| Formula | Case | Method | Shortest Cr-Ru distance from the solute [Å] | Bader charge of the Cr solute [e] | Hirshfeld magnetic moment of the Cr solute [μB] | Voronoi volume of the Cr solute [Å³] |
|---|---|---|---|---|---|---|
| hcp Ru (112̄1)[11̄00] symmetric tilt grain boundary containing Cr | lowest-energy site, one solute atom per 0.84 nm² | DFT (r2SCAN) | 2.50 | 0.86 | 2.04 | 13.5 |